First-principles data

## Ag2 In1 La2 [P4/mbm, #127]
DFT (r2SCAN) results
hyperbolic bandwidth: 0.00 eV
average interband ε₂ between 800 and 2500 nm: 35

## Ag4 F3 S1 [P2/c, #13]
DFT (r2SCAN) results
hyperbolic bandwidth: 0.39 eV
average interband ε₂ between 800 and 2500 nm: 7.6

## Ge1 Pd2 Sr1 [Pmmn, #59]
DFT (r2SCAN) results
hyperbolic bandwidth: 0.96 eV
average interband ε₂ between 800 and 2500 nm: 21

## Sr2Cu5Ga4 [Fmmm]
DFT (r2SCAN) results
hyperbolic bandwidth: 0.00 eV
average interband ε₂ between 800 and 2500 nm: 34

## As2 S1 Sc4 Se1 [P2/m, #10]
DFT (r2SCAN) results
hyperbolic bandwidth: 0.00 eV
average interband ε₂ between 800 and 2500 nm: 2.1

## Au2 Ba1 Si1 Te4 [I-42m, #121]
r2SCAN+rVV10 results
hyperbolic bandwidth: 0.01 eV
average interband ε₂ between 800 and 2500 nm: 3.8

## DyCuSn [P63/mmc]
DFT (r2SCAN) results
hyperbolic bandwidth: 0.18 eV
average interband ε₂ between 800 and 2500 nm: 29

## Au1 Ir2 Y5 [I4/mcm, #140]
DFT (r2SCAN) results
hyperbolic bandwidth: 0.00 eV
average interband ε₂ between 800 and 2500 nm: 42

## Au1 Cu4 Ga2 [Immm, #71]
DFT (r2SCAN) results
hyperbolic bandwidth: 0.00 eV
average interband ε₂ between 800 and 2500 nm: 32

## Al3 Ca4 Sn1 [Pmm2, #25]
DFT (r2SCAN) results
hyperbolic bandwidth: 0.12 eV
average interband ε₂ between 800 and 2500 nm: 19

## P2 Rh5 Sn1 Y1 [P4/mmm, #123]
DFT (r2SCAN) results
hyperbolic bandwidth: 0.00 eV
average interband ε₂ between 800 and 2500 nm: 42

## Ca2 Pd1 Pt4 Sb3 [P-4m2, #115]
DFT (r2SCAN) results
hyperbolic bandwidth: 0.00 eV
average interband ε₂ between 800 and 2500 nm: 25

## Sr3In4 [Immm]
DFT (r2SCAN) results
hyperbolic bandwidth: 0.44 eV
average interband ε₂ between 800 and 2500 nm: 17

## Ir1 O8 Ru3 [Immm, #71]
DFT (r2SCAN) results
hyperbolic bandwidth: 0.00 eV
average interband ε₂ between 800 and 2500 nm: 23

## ordered SrIn1.5Al0.5 [P3m1, #156]
DFT (r2SCAN) results
hyperbolic bandwidth: 0.00 eV
average interband ε₂ between 800 and 2500 nm: 15

## Cu3 Ga4 In1 Sr2 [P-4m2, #115]
DFT (r2SCAN) results
hyperbolic bandwidth: 0.00 eV
average interband ε₂ between 800 and 2500 nm: 33

## YAg2SnSe4 [P2/m]
DFT (r2SCAN) results
hyperbolic bandwidth: 0.07 eV
average interband ε₂ between 800 and 2500 nm: 2.1

## Pd1 Pt6 Sn1 [P4/mmm, #123]
DFT (r2SCAN) results
hyperbolic bandwidth: 0.00 eV
average interband ε₂ between 800 and 2500 nm: 51

## Ag1 In1 Zn1 [P3m1, #156]
DFT (r2SCAN) results
hyperbolic bandwidth: 0.00 eV
average interband ε₂ between 800 and 2500 nm: 42

## Au1 Hf2 Mn1 [P4/mmm, #123]
DFT (r2SCAN) results
hyperbolic bandwidth: 0.00 eV
average interband ε₂ between 800 and 2500 nm: 46

## Sr3Ir4Ge4 [Immm]
DFT (r2SCAN) results
hyperbolic bandwidth: 0.00 eV
average interband ε₂ between 800 and 2500 nm: 30

## Al2 Ni4 Y1 Zn1 [R-3m, #166]
DFT (r2SCAN) results
hyperbolic bandwidth: 0.00 eV
average interband ε₂ between 800 and 2500 nm: 45

## Ga5 La1 Ru2 [Immm, #71]
DFT (r2SCAN) results
hyperbolic bandwidth: 0.00 eV
average interband ε₂ between 800 and 2500 nm: 39

## In3 Pd1 Sn1 [C2/m, #12]
DFT (r2SCAN) results
hyperbolic bandwidth: 0.00 eV
average interband ε₂ between 800 and 2500 nm: 61